Computed values

When Pt48Rh6Re12N (space group C2/m, No. 12) (NSP calculation) is calculated with DFT-r2SCAN, the crystal density is 20.35 g cm⁻³, the atomisation energy per atom is 6.05 eV/atom and the DOS(E_F) is 0.808 per eV per atom.
We ran DFT-r2SCAN on Co7Fe (space group P-6m2, No. 187) and found that its crystal density is 8.99 g cm⁻³, its energy relative to competing phases is 103 meV per atom, its atomisation energy per atom is 4.67 eV/atom and its DOS(E_F) is 0.90 per eV per atom.
We ran DFT-r2SCAN on Zr3ON (space group C2/m, No. 12) and found that its crystal density is 6.99 g cm⁻³, its energy relative to competing phases is 91 meV per atom, its atomisation energy per atom is 6.84 eV/atom and its DOS(E_F) is 0.47 per eV per atom.
We ran r²SCAN+U on V4Ni2O9 (space group Cc, No. 9) and found that its crystal density is 5.20 g cm⁻³ and its energy relative to competing phases is 21 meV per atom.
We ran r²SCAN+rVV10 on SnHg6K2 (space group P-3m1, No. 164) and found that its crystal density is 9.28 g cm⁻³, its energy relative to competing phases is 9 meV per atom, its atomisation energy per atom is 1.31 eV/atom and its DOS(E_F) is 0.40 per eV per atom.
We ran r²SCANh on CuBi8Si7O28 (space group P1, No. 1) and found that its crystal density is 6.63 g cm⁻³ and its energy relative to competing phases is 96 meV per atom.
When Ag3Zr2 (space group P4/nmm, No. 129) is calculated with r²SCAN+rVV10, the crystal density is 8.81 g cm⁻³, the energy relative to competing phases is 13 meV per atom, the atomisation energy per atom is 4.38 eV/atom and the DOS(E_F) is 0.31 per eV per atom.
We ran DFT-r2SCAN on ZrPbO4 (space group P2/c, No. 13) and found that its crystal density is 7.64 g cm⁻³, its energy relative to competing phases is 35 meV per atom and its atomisation energy per atom is 5.63 eV/atom.
We ran DFT-r2SCAN on SiTe3 (space group P2_1/c, No. 14) and found that its crystal density is 4.18 g cm⁻³, its energy relative to competing phases is 24 meV per atom and its atomisation energy per atom is 2.93 eV/atom.
We ran DFT-r2SCAN on SrRb4I6 (space group R-3c, No. 167) and found that its crystal density is 3.72 g cm⁻³, its energy relative to competing phases is 5 meV per atom and its atomisation energy per atom is 2.92 eV/atom.
We ran r²SCAN+D4 on Sb2Te2S (space group R-3m, No. 166) and found that its crystal density is 5.84 g cm⁻³ and its energy relative to competing phases is 3 meV per atom.
We ran DFT-r2SCAN on Sc3SiTe2 (space group R-3m, No. 166) and found that its crystal density is 4.82 g cm⁻³, its energy relative to competing phases is 10 meV per atom, its atomisation energy per atom is 4.74 eV/atom and its DOS(E_F) is 0.52 per eV per atom.